DFT results

compound; symmetry; case; method; remark; result
amorphous Si3N4 (NH2: 4.3 nm⁻², NH: 4.3 nm⁻²); -; "C atom (in C6H10; bonded to 2 H and 2 C; one of 2 alike) of reacted 3-hexyne (inserted into a surface Si-N bond), at a coverage of 0.86/nm²"; HSE06 ΔSCF on r2SCAN+rVV10 geometries; "its lab check passed, but had no case like this; one small patch, and a learned potential made the glass; the surface is metastable, as it has a lower form; other products may be lower"; C 1s core-electron binding energy (CEBE) from the adsorbate-free substrate's vacuum level on a scale anchored to one measured line 289.08 eV
reaction Mo(C6H6)2(g) + 2 SiH3CH3(g) → MoSi2(s) + 2 C6H6(g) + C2H2(g) + 5 H2(g); -; -; CCSD(T) with measured sublimation enthalpies and rev-vdW-DF2's formation energy of the solid; -; ΔH(298 K) of reaction -0.06 eV
C; Fd-3m, No. 227; [110] tensile deformation with full transverse and shear relaxation; RPBE; "not checked against measurements; in r2SCAN an instability sets in before the peak"; engineering strain corresponding to the ideal tensile strength 25 %
4H-SiC; P63mc; interstitial F next to interstitial F, 4H polytype, charge -1, spin 1/2, about Cs symmetry, nucleus: Si with 4 C at 1.85 to 1.89 Å, 4.36 Å from the atom with the most spin, mean of 2 alike; PBEsol on HSE06 geometries; this charge is never the stable one; integrated spin magnetization in the atom's Voronoi volume 0.013 electrons
clean amorphous HfO2; -; inhibitor layer of (dimethylamino)trimethylsilane (bound by SiMe3(NMe2) → SiC3H9* + C2H6N*), 1.19 nm² surface unit cell; ωB97M-V//r2SCAN+rVV10; "r2SCAN+rVV10 missed its lab check on layers' densities and losses; one more molecule would fit; one patch of a glass that a learned potential made; sensitive to the site"; areal density at saturation (limit: no sites left, or further molecules bound more than 0.8 eV less strongly than the first) 0.8 molecules per nm²
amorphous oxide of In and Ga in the atomic ratio 1:1; -; O atom (bonded to 2 In and 1 Ga at 1.83 to 2.12 Å) (the lower in coupling of 2 such), quenched, defect-free, sample ID 4; HSE06 on r2SCAN geometries; "such values missed their lab check; a learned potential made the glass"; ¹⁷O C_Q 3.49 MHz
amorphous SiO2 with 4.1 OH per nm²; -; "reaction O-[C3H9Si]* + Mo(NtBu)2(NMe2)2 → O-Mo(NtBu)2(NMe2)* + [C3H9Si]NMe2 (Mo(NtBu)2(NMe2)2 = bis(tert-butylimido)bis(dimethylamido)molybdenum) at a full inhibitor layer of (dimethylamino)trimethylsilane (bound by SiMe3(NMe2) + H* → SiC3H9* + C2H7N; 2.8 per nm²), 1.45 nm² cell"; rev-vdW-DF2//r2SCAN+rVV10; "not checked against measurements; from a constrained structure, not a true saddle; one patch of a glass that a learned potential made; the slab has a lower form"; "transition-state energy referenced to the reactants at infinite separation 1.96 eV; activation barrier relative to the adsorbed state 2.50 eV"
atomic O adsorbed on hydroxylated α-Al2O3(0001), with 15.3 bridging OH per nm²; -; coverage 0.73 per nm²; RPBE-D3//r2SCAN+rVV10; not checked against measurements; "binding energy to the surface (negative if bound) -1.23 eV; ΔE_ads relative to ½ O2(g) 1.67 eV"
LaAg2Si2; I4/mmm, No. 139; geometry optimized at the r²SCAN level; HSE06 + Boltzmann transport with a constant mean free path; the same calculation in r2SCAN missed its lab check; "ordinary Hall coefficient R0 at 295 K in a weak field parallel to a (negative for electron-like carriers) 4.72 ×10⁻¹⁰ m³/C; low-field ordinary Hall coeff. (295 K, B ∥ c, n-type negative) 2.15 ×10⁻¹⁰ m³/C; ordinary Hall effect (OHE) coefficient averaged over orientations at 295 K (weak field, negative for electrons) 3.86 ×10⁻¹⁰ m³/C"
AlCl adsorbed on Al/Ni-terminated NiAl(110); -; 0.94 nm² surface supercell; r2SCAN+rVV10//rev-vdW-DF2; "not checked against measurements; lies above a mixture of thinner and denser layers in rev-vdW-DF2"; "adsorption energy per adsorbate averaged over the adlayer, 3.2 per square nanometre, negative if bound -2.92 eV; adsorption energy per adsorbate averaged over the adlayer, 4.3 per square nanometre, negative if bound -2.94 eV; adsorption energy per adsorbate averaged over the adlayer, 5.3 per square nanometre, negative if bound -2.96 eV"
a-InGaZnO4 cooled at a rate of 270 × 10¹² K/s; -; "O atom (bonded to 1 In and 2 Ga; 3.56 Å from the defect) at interstitial H (charge -1; as H on metal; nearest metals In at 1.8 Å, In at 2.8 Å, Zn at 3.1 Å, Ga at 3.1 Å and Zn at 3.3 Å)"; HSE06 on r2SCAN geometries; "such values missed their lab check; a learned potential made the glass; usually not the lowest form at this charge"; ¹⁷O C_Q 5.16 MHz
zircon-type HfSiO4; -; B_{Si}, charge +1, spin 1, about C2v symmetry, nucleus: O with 1 B at 1.41 Å and 2 Hf at 2.17 to 2.28 Å, 2.46 Å from the atom with the most spin, mean of 2 alike; HSE; a lower, rearranged state exists; "isotropic ¹⁷O hyperfine constant A_iso -4.83 MHz; A_dip(¹⁷O) (A∥ = A_iso + 2A_dip) 4.51 MHz; ¹⁷O quadrupole coupling constant -4.16 MHz; asymmetry parameter η 0.61; integrated spin magnetization in the atom's Voronoi volume 0.101 electrons; net s-electron spin within the atom's projector augmented-wave sphere 0.002 electrons"